Within DFT-LDA, Cd6S5Te in P1 (remark: doubtful: the gap is so narrow that the bands may be inverted) is found to have a hole effective mass (harmonic mean over directions) of 0.190 m₀.
Within PBE+D3, Mg8S6TeSe in Pm (remark: doubtful) is found to have a hole effective mass (harmonic mean over directions) of 0.695 m₀.
Within rVV10, a nanosheet of thorium telluride (ThTe3) in P21/m (thickness of 2 layers) is found to have a hole effective mass (harmonic mean over directions) of 0.919 m₀.
Within GGA-PBEsol, ordered PbHf0.5Ti0.5O3 in I4/m (remark: doubtful) is found to have a hole effective mass (harmonic mean over directions) of 0.629 m₀.
Sn2BiNbO6 in R3 was studied in r2SCAN+rVV10, where its hole effective mass (harmonic mean over directions) equals 0.598 m₀.
Pb6S5Se in P-3m1 was studied in GGA-PBEsol (remark: doubtful: the gap is so narrow that the bands may be inverted), where its hole effective mass (harmonic mean over directions) equals 0.096 m₀.
Within PBEsol+D3, hexagonal GaS is found to have a hole effective mass (harmonic mean over directions) of 0.387 m₀.
Within GGA-PBE, ZnGe2O5 in Cmcm (remark: doubtful) is found to have a hole effective mass (harmonic mean over directions) of 1.302 m₀.
Within GGA-PBEsol, ordered AlP0.75As0.25 in R3m is found to have a hole effective mass (harmonic mean over directions) of 0.336 m₀, a G_VRH of 44.11 GPa, an isotropic Young's modulus in the Voigt–Reuss–Hill (VRH) scheme of 112.4 GPa, an elastic modulus C11 of 150.6 GPa and an elastic modulus C12 of 53.85 GPa.
Within rSCAN, ScGe2SbSe5 in P3m1 is found to have a hole effective mass (harmonic mean over directions) of 0.459 m₀.
Within DFT-LDA, a nanosheet of r-BN in R3m (1 monolayer) is found to have a hole effective mass (harmonic mean over directions) of 0.615 m₀.
yttrium scandium indium fluoride (Y2ScInF12) in I-42m was studied in DFT-LDA (remark: doubtful), where its hole effective mass (harmonic mean over directions) equals 3.618 m₀.
Within PBE+D3(BJ), La8O4SeS7 in P1 (remark: doubtful) is found to have a hole effective mass (harmonic mean over directions) of 1.371 m₀.
cesium calcium mercury fluoride (Cs2CaHgF6) in Fm-3m was studied in PW91, where its hole effective mass (harmonic mean over directions) equals 1.642 m₀, its G_VRH equals 22.11 GPa, its isotropic Young's modulus in the Voigt–Reuss–Hill (VRH) scheme equals 58.17 GPa, its highest zone-center phonon frequency of the computed cell equals 446.9 cm⁻¹ and its mixing energy relative to CsHgF3 and CsCaF3 in the Pm-3m structure equals -1.382 meV per atom.
Within GGA-PBE, Cd2Zn4S3Se3 in Cm is found to have a hole effective mass (harmonic mean over directions) of 0.271 m₀.
ordered Cs0.5K0.5F in P4/mmm was studied in r2SCAN+D3(BJ) (remark: doubtful), where its hole effective mass (harmonic mean over directions) equals 1.590 m₀.